First-principles data

HfO2 [Pca21], interstitial H next to interstitial O, charge 0, spin 1/2, about C1 symmetry, nucleus: O with 1 O at 2.05 Å and 3 Hf at 2.09 to 2.22 Å, 2.05 Å from the atom with the most spin by PBEsol on HSE06 geometries (remark: this charge is never the stable one; the electron may be partly the host's own) => ¹⁷O isotropic hyperfine coupling constant -43.4 MHz, anisotropic part b of the ¹⁷O hyperfine interaction (A∥ = a_iso + 2b) -64.1 MHz, ¹⁷O quadrupolar coupling constant C_Q -5.14 MHz, Voronoi atomic spin population ρ 0.403 electrons
zircon-type hafnium(IV) silicate, pair made of the O vacancy and the O vacancy, charge -1, spin 1/2, about C1 symmetry, nucleus: O with 1 Si at 1.60 Å and 2 Hf at 2.05 to 2.58 Å, 2.58 Å from the atom with the most spin by HSE06 hybrid DFT (remark: this charge is never the stable one) => ¹⁷O isotropic hyperfine coupling constant -12.3 MHz, anisotropic part b of the ¹⁷O hyperfine interaction (A∥ = a_iso + 2b) -1.25 MHz, ¹⁷O quadrupolar coupling constant C_Q -3.16 MHz, η_Q 0.29, Voronoi atomic spin population ρ 0.013 electrons, s-orbital spin population in the atom's PAW sphere 0.001 electrons
alpha-aluminum(III) oxide, Sn incorporated on the Al sublattice, charge 0, spin 1/2, about C3 symmetry, nucleus: O with 4 Al at 1.86 to 2.01 Å, 3.2 Å from the atom with the most spin, mean of 3 alike by r2SCAN on HSE06 geometries (remark: this charge is never the stable one; in a test radical the isotropic part was over 25% off the all-electron value) => ¹⁷O isotropic hyperfine coupling constant -8.11 MHz, anisotropic part b of the ¹⁷O hyperfine interaction (A∥ = a_iso + 2b) -1.19 MHz
α-quartz silicon(IV) oxide, pair made of the O vacancy and Ge incorporated on the Si sublattice, charge -1, spin 1/2, about C1 symmetry, nucleus: O with 2 Si at 1.60 to 1.65 Å, 3.67 Å from the atom with the most spin by DD-PBE0 on HSE06 geometries (remark: a lower, rearranged state exists) => ¹⁷O isotropic hyperfine coupling constant -34.7 MHz, anisotropic part b of the ¹⁷O hyperfine interaction (A∥ = a_iso + 2b) -3.73 MHz, ¹⁷O quadrupolar coupling constant C_Q -5.34 MHz, Voronoi atomic spin population ρ 0.023 electrons
c-diindium trioxide, pair made of a native O interstitial and a native O interstitial, charge +1, spin 1/2, about C1 symmetry, nucleus: O with 1 O at 1.33 Å and 2 In at 2.23 to 2.28 Å, 1.33 Å from the atom with the most spin by HSE06 hybrid DFT => ¹⁷O isotropic hyperfine coupling constant -31.6 MHz, anisotropic part b of the ¹⁷O hyperfine interaction (A∥ = a_iso + 2b) -64.3 MHz, ¹⁷O quadrupolar coupling constant C_Q -14.7 MHz, η_Q 0.74, Voronoi atomic spin population ρ 0.355 electrons, s-orbital spin population in the atom's PAW sphere 0.006 electrons
monoclinic InGaZnO4 (indium gallium zinc oxide) [No. 10], pair made of the Zn vacancy and N incorporated on the O sublattice, Ga and Zn ordered in rows, charge -2, spin 1/2, on the O site with 2 Ga and 2 Zn at a mean 2.03 Å, about Cs symmetry, nucleus: O with 2 Ga at 1.82 Å and 1 Zn at 2.15 Å, 3.09 Å from the atom with the most spin by DD-PBE0 on HSE06 geometries => ¹⁷O isotropic hyperfine coupling constant -3.28 MHz, anisotropic part b of the ¹⁷O hyperfine interaction (A∥ = a_iso + 2b) -1.48 MHz, ¹⁷O quadrupolar coupling constant C_Q -5.42 MHz, Voronoi atomic spin population ρ 0.007 electrons
wurtzite ZnO [P63mc], Pt on Zn's site, charge +2, spin 1, about C3v symmetry, nucleus: O with 1 Pt at 2.03 Å and 3 Zn at 2.05 Å, 2.03 Å from the atom with the most spin by DD-PBE0 on HSE06 geometries (remark: the ground state is unsure) => ¹⁷O isotropic hyperfine coupling constant -1.95 MHz, anisotropic part b of the ¹⁷O hyperfine interaction (A∥ = a_iso + 2b) 1.46 MHz, ¹⁷O quadrupolar coupling constant C_Q -5.86 MHz, Voronoi atomic spin population ρ 0.016 electrons
β-gallium sesquioxide, P incorporated on the O sublattice, charge +2, spin 1/2, on the O site with 3 Ga at a mean 1.91 Å, about C1 symmetry, nucleus: O with 4 Ga at 1.89 to 2.14 Å, 3.03 Å from the atom with the most spin by PBEsol on HSE06 geometries (remark: this charge is never the stable one) => ¹⁷O isotropic hyperfine coupling constant -16.9 MHz, anisotropic part b of the ¹⁷O hyperfine interaction (A∥ = a_iso + 2b) -6.98 MHz, ¹⁷O quadrupolar coupling constant C_Q -2.54 MHz, Voronoi atomic spin population ρ 0.047 electrons